compound	case	method	remark	C-Si bond length of the newly formed bond in the product [angstrom]	formed Si-Si bond length in the final state (FS) [angstrom]
2×1-reconstructed Si(001) with rebonded SB steps and no spectator adsorbates	reaction SiH2CH3* → SiH2* + CH3* (decomposition of an adsorbed fragment; the group's CH3 moves to a surface Si atom that is two bonds from its site, and its Si atom bonds to a surface Si atom that is bonded to its site) at two neighbouring rebonded atoms at a step's foot (Si-SiH2CH3 and Si-H), surface supercell of 4.73 nm²	r²SCAN+rVV10	a bare dimer is flat rather than buckled in some state; the steps were kept buckled, though a level form with spins is lower in some methods	1.88	2.35